formula & case & method & remark & high-frequency dielectric constant perpendicular to the c axis & optical dielectric constant along the c-axis \\
\hline
wurtzite-phase AlN in which 12.5% of the cations are replaced by magnesium and 12.5% by hafnium, with every second basal cation layer left undoped & Al$_{36}$Mg$_6$Hf$_6$N$_{48}$ periodic cell, no epitaxial constraint, relaxed lattice & DFT (LDA) & the same calculation in r2SCAN+rVV10 missed its lab check & 5.03 & 5.22 \\
Lu-substituted wurtzite Al$_{0.67}$Sc$_{0.33}$N (16.7% cation-site substitution) & zero external stress, random alloy modelled by one Al$_{24}$Sc$_{16}$Lu$_8$N$_{48}$ SQS & DFT-PBEsol & the same calculation in r2SCAN+rVV10 missed its lab check & 5.85 & 6.23 \\